Simulation summary

Ruddlesden-Popper Sr3Fe2O6(101) surface, 3.7 Å slab by HSEsol (remark: not the ground state) => computed energy band gap 3.4 eV
La2NiPtO6 [P21/c] by DFT-PBEsol => frequency of the lowest Γ-point optical mode (negative values denote imaginary frequencies) 75.81 cm⁻¹
triclinic Pb2CdS2Se(010) surface [No. 1], 8.4 Å slab by GAM => electron affinity 3.6 eV
zincblende GaP, W replacing Ga, 1/16 substitution by SevenNet-0 (machine-learned potential) => substitution energy 2.0 eV
HfAu2Al [Fm-3m] by r2SCAN+SOC => DOS near EF (about ±0.4 eV) 0.272 states/eV per atom
monoclinic HfTaS2Se2 [No. 8], isolated sheet, 2-layer-thick film by rVV10 => cleavage energy 0.5 J m-2
monoclinic Pb3Zn2S2Te3 [No. 8], neutral Pb antisite on the Te site (site 3 of 3), 30 atoms per supercell by DFT-HSE06 => average outward displacement of the defect's nearest neighbors 0.052 angstrom, max. displacement of host atoms 0.663 angstrom
orthorhombic Pt6Ni5Zn [No. 71] by DFT-PBEsol => DOS near EF (about ±0.4 eV) 1.341 states/eV per atom, spin polarisation near the Fermi level -31.68 %, G_Hill 93.90 GPa, VRH Young's modulus 249.3 GPa, highest spin magnetic moment among all atomic sites 0.732 Bohr magnetons, ν (Hill average) 0.328
tetragonal Ta3Te2 [No. 139] by PET-OMAD-S (machine-learned potential) (remark: doubtful: it includes the strain energy of another functional's geometry) => ΔEf -0.3 eV per atom
monoclinic NiAu2(001) surface [No. 12], 20.1 Å slab by DFT-PBEsol => electron work function 5.0 eV
triclinic ordered Cd0.5Zn0.5S0.8Te0.2 [No. 1], In replacing Cd (site 5 of 5), 1/10 substitution by DFT-r2SCAN => substitution energy 1.2 eV
trigonal CoTcCl6 [No. 162], neutral Tc antisite on the Cl site, 24 atoms per supercell by r2SCAN+rVV10 (remark: doubtful) => net spin magnetization integrated over the cell 8 Bohr magnetons
tetragonal Yb2InGe2 [No. 127], Ag replacing In, 1/6 substitution by DFT-r2SCAN => a 7.258 angstrom, lattice parameter c 4.270 angstrom, mean distance between the dopant and its 4 nearest neighbours 2.819 angstrom, atomic volume change ΔΩ/Ω0 -0.565 %
Sc6NiZn5 [Cmmm], (010) surface, 13.9 Å film by DFT-HSE06 => DOS near EF (about ±0.2 eV) 0.485 states/eV per atom
TiTaMnIr, thin film exposing the (110) face, ≈9 Å thick, Ir → Co substitution at the outermost Ir sites by DFT-PBEsol => DOS near EF (about ±0.2 eV) 0.736 states/eV per atom, spin polarisation near the Fermi level -10.92 %
TaWCo4 [P63mc] by PET-OMat-S (machine-learned potential) => average volume per atom 12 Å^3/atom
Zn4SSe2Te [R3m] by MACE-MPA-0 (machine-learned potential) => bulk modulus B 52 GPa
orthorhombic TiNbSi4(110) surface [No. 22], 8.3 Å slab by DFT-PBEsol => electron work function 4.3 eV
orthorhombic Ba2Ag4InSn3 [No. 21], Cd replacing Sn (5-fold site), 1/9 substitution by DFT-PBEsol => DOS near EF (about ±0.4 eV) 0.490 states/eV per atom
triclinic Bi3SbSe8 [No. 1] by MS-PBEl (remark: doubtful: it includes the strain energy of another functional's geometry) => mixing enthalpy with respect to C2/m SbSe2 and C2/m BiSe2 1.127 meV atom⁻¹
cubic NaLi2Sb(110) surface [No. 225], 16.7 Å slab by DFT-HSE06 => mean distance to the closest neighbouring atom 2.867 angstrom, separation of the film's two opposite outermost atomic planes 14.69 angstrom, shortest nearest-neighbor distance 2.755 angstrom
BaPtZn [P63/mmc], Al substituting for Zn, 1 in 12 by optB88-vdW => DOS near EF (about ±0.4 eV) 0.470 states/eV per atom
MgSnN2, thin film exposing the (100) face, t_film ≈ 9 Å, surface ∥ parent {10-10}_hex, Ge replacing the outermost Sn by DFT-HSE06 => computed lowest direct bandgap 1.891 eV
rhombohedral SrIr2Zn [No. 166], neutral Ir vacancy, relative to the pure elements, supercell of 32 atoms by optPBE-vdW (remark: doubtful: it includes the strain energy of another functional's geometry) => ΔEf 0.4 eV